Simulation summary

* Si(100)-(2×1), with one OH and one H on each dimer, and every OH on the same side of the row, S atom (in F2S, which has no bond to the surface; bonded to 2 F; accepting an H bond from O) of reacted SF4 (split into F2S (with no bond to the surface) and 2 × F (on Si)), coverage 0.85 per nm²: r²SCAN ΔSCF on r²SCAN+rVV10 geometries (remark: not checked against measurements; the surface is metastable, as it has a lower form; other products may be lower) S 2p3/2 XPS shift due to initial-state effects, relative to S with 4 bonded F neighbors in SF4 vapor -3.69 eV